PBEsol on HSE06 geometries predicts that the Te–vacancy pair (VSi–TeSi) in diamond cubic Si in Fd3̄m (charge +1, spin 1/2, about Cs symmetry, nucleus: Si with 4 Si at 2.35 to 2.36 Å, 5.9 Å from the atom with the most spin) (remark: the isotropic part lacks core polarization) has a ²⁹Si isotropic hyperfine coupling constant of -11.8 MHz and a ²⁹Si anisotropic HFCC A_aniso (A∥ = A_iso + 2A_aniso) of -1.69 MHz.